NiAs-type NiPo, Mn dopant on a Ni site, sublattice concentration 1/16 / r²SCAN / lattice constant a 4.193 Å / lattice constant c 5.394 Å / mean distance from the doped site to its 8 nearest neighbours 2.816 Å / change in volume per atom 1.694 %
Cu$_{2}$NaKTe$_{2}$ in P$\bar{3}$m1, no. 164, Sb dopant on a Te site, sublattice concentration 1/8 / PBEsol+D3(BJ) (remark: doubtful) / calculated widest gap near the Fermi level 0.362 eV
Mg$_{3}$Sr$_{4}$ in P6/mmm, no. 191, neutral O interstitial defect, magnesium-rich, 42 atoms/cell / r²SCAN / defect formation energy -5.83 eV
L21 AlFeCo$_{2}$, Mn dopant on a Co site, sublattice concentration 1/16 / LDA (remark: doubtful: it includes the strain energy of another functional's geometry) / substitution energy 1.22 eV
V6CrGa in Pm-3 / MACE-MPA-0 (machine-learned potential) / bulk modulus 119 GPa
GaSF in Pnnm, no. 58, As dopant on a S site, sublattice concentration 1/8 / LDA (remark: doubtful) / calculated widest gap near the Fermi level 1.368 eV
Cu4Al in P-3m1, (10-11) surface, 9.0 Å film / HSE12s / density of states within about 0.2 eV of the Fermi level 0.270 states/eV per atom
In$_{2}$Te$_{5}$ in C2/m, no. 12 / HSE06+D3 / lattice constant a 13.86 Å / lattice constant b 4.312 Å / lattice constant c 10.11 Å / density 5.814 g/cm³ / mean distance to the nearest neighbour 2.804 Å / β of the conventional cell 124.9 °
PtFe$_{8}$ in I4/mmm, no. 139, (1 0 0) facet, film thickness 17.1 Å / vdW-DF2 / work function 4.49 eV
Sc9ZrIn2 in P4/mmm, Hf substituting for Sc (site 1 of 4), 1 in 18 / r²SCAN / density of states within about 0.4 eV of the Fermi level 1.280 states/eV per atom
YAu4Zn3 in R-3m, (10-10) surface, 3.8 Å film / GGA-PBEsol (remark: doubtful) / density of states within about 0.2 eV of the Fermi level 0.455 states/eV per atom
delafossite CuYO$_{2}$ in R$\bar{3}$m, no. 166, Sb dopant on a Cu site, sublattice concentration 1/7 / HSE / lattice constant a 3.511 Å / lattice constant c 17.48 Å / mean distance from the doped site to its 2 nearest neighbours 2.169 Å / change in volume per atom 1.420 %
ordered In$_{0.375}$Ga$_{0.625}$N in Pm, no. 6, neutral interstitial N, 32 atoms per supercell / r²SCAN+D3(BJ)-ATM / net spin moment of the cell 1 μB / largest spin moment on one atom 0.257 μB
InPt$_{2}$U$_{2}$ in P4$_{2}$/mnm, no. 136, (1 0 0) facet, film thickness 11.1 Å / GGA-PBEsol (remark: doubtful: the cells may differ in a second way, such as a distortion that only some of them made, so their differences needn't come from the stated change) / surface energy 1.81 J/m2
AuCu3-type Pt$_{3}$Tm / r²SCAN / density of states within about 0.2 eV of the Fermi level 2.444 states/eV per atom / mean Fermi velocity 1.338 10⁵ m/s / spin polarisation near the Fermi level -74.88 % / largest spin moment on one atom 1.778 μB
GaZr$_{2}$C in R3m, no. 160, (11$\bar{2}$0) facet, film thickness 8.2 Å / r²SCAN / surface energy 1.90 J/m2
Y6PSe3S2 in C2/m, (010) surface, 5.9 Å film / GGA-PBEsol / surface energy 1.07 J/m2
Bi2Te3, neutral Bi vacancy (6-fold site) in a sheet, 30-atom cell, Bi-rich / GGA-PBEsol (remark: doubtful) / defect formation energy 2.12 eV
Sr2PbGe2 in Cmmm / r²SCAN / density of states within about 0.4 eV of the Fermi level 0.352 states/eV per atom
ZnPt$_{5}$ in P4/mmm, no. 123, (1 1 0) facet, film thickness 9.7 Å / optB88-vdW / calculated band gap 0.00 eV
Sn$_{3}$PdPt$_{2}$La$_{2}$Ca in Amm2, no. 38, (1 1 0) facet, film thickness 7.9 Å / HISS / calculated band gap 0.00 eV
Sr2TiOsO6 in Fm-3m, neutral O vacancy, 40-atom cell, from the pure elements / HSE (remark: doubtful: it includes the strain energy of another functional's geometry) / defect formation energy 4.25 eV
GaPdF$_{6}$ in P$\bar{1}$, no. 2, neutral vacant Ga site, 32-atom cell, μ$_{i}$ = μ$_{i}$(pure element) / AM05 (remark: doubtful: it includes the strain energy of another functional's geometry) / defect formation energy 7.31 eV
Mo$_{8}$WTa$_{3}$ in Immm, no. 71, (0 0 1) facet, film thickness 4.8 Å / BLYP (remark: doubtful: it includes the strain energy of another functional's geometry) / surface energy 2.95 J/m2
RaTe in Fm$\bar{3}$m, no. 225 / N12-SX / calculated band gap 2.64 eV
MnCaOS in Cmc2$_{1}$, no. 36, (1 0 0) facet, film thickness 5.6 Å / GGA-PBEsol (remark: not the ground state) / ionization energy 3.45 eV
TaMoTe4, Bi substituting for Te (site 2 of 4) in a sheet, 1 in 24 / r²SCAN / substitution energy 1.13 eV
CoTa$_{2}$ in I4/mcm, no. 140 / MS-B86bl / density of states within about 0.4 eV of the Fermi level 0.902 states/eV per atom
Hf3Ru2NiGa2Al in Amm2 / PET-OMat-S (machine-learned potential) / bulk modulus 150 GPa
Cu$_{3}$RuY$_{4}$ in P4/mmm, no. 123, (1 1 0) facet, film thickness 4.8 Å / r²SCAN+SOC (remark: doubtful: it includes the strain energy of another functional's geometry) / surface energy 1.16 J/m2
BaGa2Ge2 in I4/mmm, (100) surface, 4.5 Å film / GGA-PBEsol / density of states within about 0.2 eV of the Fermi level 0.247 states/eV per atom
InTa$_{4}$Se$_{4}$S$_{4}$ in F$\bar{4}$3m, no. 216, (0 0 1) facet, film thickness 5.2 Å / r²SCAN / work function 4.57 eV